Calculated properties

Within r²SCAN, Na2PdO2 in Cmc21 is found to have a heat of formation of -1.2 eV per atom.
Within HISS, In4Al2N3Sb3 in P3m1 is found to have a D(E) averaged from about 0.4 eV below to about 0.4 eV above E_F of 0.127 states/eV per atom.
Within HSE06, TiMo2Ga9 in Fmmm (remark: without LO-TO splitting) is found to have an ω_max(Γ) of 290 1/cm.
RbK2OCl in P4/mbm was studied in MACE-MPA-0+D3(BJ) (machine-learned potential), where its average volume per atom equals 28 Å3/atom.
Experiment gives SnO2 (rutile, P42/mnm) a highest zone-centre phonon of 777 cm⁻¹ (single crystal, B2g mode). Within r²SCAN, alpha-PbO2-type SnO2 (remark: without LO-TO splitting) is found to have an ω_max(Γ) of 744 1/cm.
Within PBEsol, PtRu in R-3m is found to have a calculated bandgap energy of 0.0 eV.
Within MACE-MPA-0 (machine-learned potential), CdMg2S2O in Cm is found to have a transverse wave speed c_T in a polycrystalline solid of 2.430 km/s and a θ_D from elastic constants of 299.8 K.
LiZnNO4 in I-4 was studied in r²SCAN, where its heat of formation equals -1.0 eV per atom.